rev-vdW-DF2 gives LaGe2SbTe5 (space group P3m1) a ΔEf of -0.47 eV per atom.